Computed values

Crystal & Space group & Case & Theory & Calculated minimum direct band gap [eV] \\
\hline
C₂H₅N₃O₃ & Cc, no. 9 & 3 GPa & LDA & 3.062 \\